{"formula": "uranium iridium germanide UIr2Ge2", "sg": "I4/mmm", "xc": "HSEsol", "remark": "not the ground state", "density of states within about 0.2 eV of the Fermi level [states/eV per atom]": 0.279, "spin polarisation near the Fermi level [%]": -7.72, "largest spin moment on one atom [μB]": 2.065}